Computed values

PET-OMAD-S (machine-learned potential) predicts that GeO2 in P4_12_12 (under 6 GPa) has an enthalpy relative to the P6222 phase of -173.3 meV per atom.

DFT-PBE predicts that AlGaBN3 in P3m1 has a cell volume per atom of 9.5 Å³ per atom.

DFT-PBE predicts that AlGa3O6 in Cm has a lattice parameter a of 12.38 Å, a b of 3.056 Å, a unit cell dimension c of 5.826 Å, a density ρ of 5.147 g/cm3, a mean distance to the closest neighbouring atom of 1.853 Å and an interaxial angle β in the conventional cell of 103.5 deg.

DFT-PBEsol predicts that HfCrN in Cmmm (+3.38% shear strain between [100] and [001]) has a N(E) within ~0.2 eV of E_F of 0.792 states/eV per atom, a DOS spin polarization near E_F of 11.69 % and a largest local spin magnetic moment μ_spin of 0.794 μ_B.

PET-MAD-S 1.6 (machine-learned potential) gives Li6SbBi in P-6m2 a formation energy per atom of -0.69 eV/atom.

DFT-PBEsol gives Na2Mg2CS in Pmm2 a cell volume per atom of 20.6 Å³ per atom.

SevenNet-0 (machine-learned potential) gives CoNi4Si10 in R-3m (+0.75% uniaxial strain along [0001]) an energy relative to the unstrained structure of 0.184 meV per atom and a tension-positive uniaxial stress of 0.616 GPa.

GFN1-xTB (tight binding) predicts that SnSi7 in Pm (+1.5% (100) biaxial strain) has an energy relative to the unstrained structure of 5.275 meV per atom and an average in-plane stress (tensile positive) of 2.412 GPa.

vdW-DF2 predicts that PtReSe4 in P2/m (remark: doubtful: it relaxed to a cell whose proportions differ from the given one's by over 8%) has a cell volume per atom of 24.6 Å³ per atom.

MACE-MPA-0 (machine-learned potential) gives ZrW3Si5 in Cm a cell volume per atom of 15.0 Å³ per atom.

PET-OMat-S (machine-learned potential) gives Ru2LaAs2 in I4/mmm a cell volume per atom of 19.3 Å³ per atom.

MACE-MPA-0+D3(BJ) (machine-learned potential) predicts that MgSiO3 in Ibam has a formation energy per atom of -2.97 eV/atom. As measured, MgSiO3 (enstatite, Pbca) has a formation enthalpy of -3.2129 eV/atom (298 K).

DFT-PBEsol gives NiCo2FeSi8 in P4/mmm (under 4 GPa) a cell volume per atom of 12.4 Å³ per atom.

DFT-r2SCAN gives a 2D sheet of In2TeSe (isotropic in-plane strain of +0.75%) (remark: doubtful) an electron affinity of 4.16 eV.

DFT-PBEsol gives Hf3N4 in I-43d (+2.4% biaxial strain in the (001) plane) an energy relative to the unstrained structure of 4.176 meV per atom and an average in-plane stress (tensile positive) of 2.329 GPa.

DFT (LDA) gives CdHgTe2 in P3m1 (+1.5% biaxial strain in the (0001) plane, other dimensions held) an energy relative to the unstrained structure of 4.773 meV per atom and an average in-plane stress (tensile positive) of 1.457 GPa.